r2SCAN+rVV10 predicts that the band of the antisymmetric C-H stretch of CH3 bonded to Si (5 modes per cell) at the reacting site after the step O-H* + HfCl4 → O-HfCl3* + HCl on (101) surface of low cristobalite (SiO2) carrying 2.4 Me3SiO and 2.4 OH groups per nm² (in-plane cell area of 1.6 nm²) (remark: such values missed their lab check in r2SCAN+rVV10; one of several forms of this termination; the product may have lower forms) has a harmonic wavenumber of the band's lowest mode of 3095 cm-1 and a harmonic wavenumber of the band's highest mode of 3132 cm-1.
r2SCAN+rVV10 gives the band of the bend of GeH bonded to B, Ge and two Si (mixed with the Ge-B stretch of BH2 bonded to two Ge; 2 modes per cell) at the reacting site after the step BH3(g) + H* → BH2* + H2(g) (at a surface Ge atom next to Ge) on H-covered Si(001)-2×1 (2.4 nm² cell) (remark: the product may have lower forms) a harmonic wavenumber of the band's lowest mode of 522 cm-1 and a harmonic wavenumber of the band's highest mode of 554 cm-1.